formula  space group  theory  result
ZrCoP  Pnma, orthorhombic  r²SCAN+rVV10  net moment 0.00 μB/atom
TaNb2VSe8  R3m, rhombohedral  r²SCAN+rVV10  energy of formation -0.94 eV/atom